DFT results

Within HSE, Ca substituting for Bi (Ca_Bi) in BiSbTe3 [P2/m] (chemically ordered alloy) (remark: this method missed its lab check) is found to have a highest stable charge of 0.00 e and a lowest stable charge of -1 e.
Si substituting for N (Si_N) in Al7BN8 [Cm] (ordered alloy, 2a site coordinated by 1 B and 3 Al at an average distance of 1.83 Å) was studied in HSE (remark: a further charge may be stable; not checked against measurements), where its highest stable charge equals 5 e and its lowest stable charge equals -1 e.